Simulation summary

In the lab, unstrained GaN (P63mc) shows a band gap of 3.4 eV (bulk). GW (G₀W₀@PBE) gives wurtzite GaN (P63mc) (-0.75% biaxial strain in the (0001) plane) a calculated energy gap of 3.17 eV.

PBE predicts that Lu$_4$HfO$_4$Se$_4$ (C2/m, monoclinic) has a crystal density of 8.601 g/cm^3, a mean nearest-neighbour (NN) spacing of 2.339 Å, an a-axis lattice constant of 15.38 Å, a b-axis length of 3.665 Å, a lattice parameter c of 9.682 Å and a β (conventional cell) of 117.1 degrees.

PBEsol predicts that Sr$_2$ScNbO$_6$ (P4/mmm, tetragonal) (remark: doubtful) has a m$_h$* (harmonic average over directions) of 1.525 m_e.

In the lab, MgSe (F-43m) shows a band gap of 4.05 eV (zinc blende, 300 K). GW (G₀W₀@PBE) predicts that zinc-blende magnesium selenide (F$\bar{4}$3m, cubic) has a calculated min. direct gap of 4.059 eV.

PBE predicts that ordered In$_{0.5}$Al$_{0.5}$P$_{0.5}$Sb$_{0.5}$ (P3m1, trigonal) (biaxially strained by -1.6% in the (10$\bar{1}$0) plane) has a density of states within about 0.2 eV of the Fermi energy of 0.074 states/eV per atom, an energy relative to the unstrained structure of 4.503 meV per atom and a mean in-plane normal stress in the tension-positive convention of -1.648 GPa.

PBEsol predicts that In$_2$AlAs$_2$Sb (P3m1, trigonal) (biaxially strained by -1.6% in the (0001) plane) has a lowest q = 0 optical phonon frequency ν$_{opt}$ (minus sign if imaginary) of 31.37 cm-1.

PBEsol gives Ca5As3H (P63/mcm) a mean atomic volume of 22.1 A^3/atom.

PBE+D3(BJ) predicts that MoVS$_2$Se$_2$ (P3m1, trigonal) (biaxially strained by +3% in the (0001) plane) has an a-axis lattice constant of 3.311 Å, a lattice parameter c of 11.98 Å, a crystal density of 5.389 g/cm^3, a mean nearest-neighbour (NN) spacing of 2.439 Å, a shortest bond length from S to its first coordination sphere of 2.366 Å and a maximum first-shell S–neighbour separation r$_{max}$ of 2.424 Å.